Computed values

We ran r²SCAN+SOC on tin on the indium site (site 2 of 2) in In3La9O2 (P-3m1) (1 in 6) and found that its density of states within about 0.4 eV of the Fermi level is 0.907 states/eV per atom.
We ran DFT-PBEsol on tin on the indium site (7-fold site) in In3Au5 (Cmcm) (1 in 12) and found that its density of states within about 0.4 eV of the Fermi level is 0.325 states/eV per atom.
When Al3AgCo (P3m1) is calculated with DFT-PBEsol, the density of states within about 0.4 eV of the Fermi level is 0.314 states/eV per atom.
We ran DFT-PBEsol on silicon on the carbon site in AlTi3C (Cmcm) (1 in 6) and found that its density of states within about 0.4 eV of the Fermi level is 0.692 states/eV per atom.
When a neutral Ni vacancy in V2Ir9Ni (P4/mmm) (48-atom cell) is calculated with DFT-HSE06, the density of states within about 0.4 eV of the Fermi level is 0.590 states/eV per atom.
When Pt2Nb3TiTa2 (C2) is calculated with vdW-DF-C09, the density of states within about 0.4 eV of the Fermi level is 0.882 states/eV per atom.
We ran DFT-r2SCAN on Zn substituting for As in BaRh2SnAs (I4mm) (1 in 5) and found that its density of states within about 0.4 eV of the Fermi level is 0.404 states/eV per atom.
We ran DFT-r2SCAN on copper on the cobalt site in Pt6CoMn (P4/mmm) (1 in 4) (remark: not the ground state) and found that its density of states within about 0.4 eV of the Fermi level is 0.763 states/eV per atom, its spin polarisation near the Fermi level is -3.33 %, its net spin moment of the cell is 29.1 μB and its largest spin moment on one atom is 4.170 μB.
We ran HSE12s on arsenic on the iridium site in tetragonal IrV (1 in 16) and found that its density of states within about 0.4 eV of the Fermi level is 0.559 states/eV per atom.
We ran r²SCAN+SOC on In substituting for Ga (site 2 of 3) in Ca2ZnGa4Al3 (C222) (1 in 12) and found that its density of states within about 0.4 eV of the Fermi level is 0.208 states/eV per atom.
When ZrTa2NbN4 (P-6m2) is calculated with MS-B86bl, the density of states within about 0.4 eV of the Fermi level is 0.241 states/eV per atom.
We ran DFT-r2SCAN on Sn5Ge5Si2 (Cm) and found that its density of states within about 0.4 eV of the Fermi level is 0.064 states/eV per atom.
When BiAg3Te4 (C2/m) is calculated with DFT (LDA), the density of states within about 0.4 eV of the Fermi level is 0.424 states/eV per atom.
We ran OFR2 on tin on the gallium site in GaV2Ta (P4/mmm) (25% Sn) and found that its density of states within about 0.4 eV of the Fermi level is 0.873 states/eV per atom.
We ran DFT-HSE06 on gold on the palladium site in Pd2Ta (Immm) (1 in 18) (remark: doubtful: the cells may differ in a second way, such as a distortion that only some of them made, so their differences needn't come from the stated change) and found that its density of states within about 0.4 eV of the Fermi level is 0.455 states/eV per atom.
When lead on the bismuth site in Sc4C2Bi (R-3m) (1 in 4) is calculated with DFT-PBEsol, the density of states within about 0.4 eV of the Fermi level is 0.592 states/eV per atom.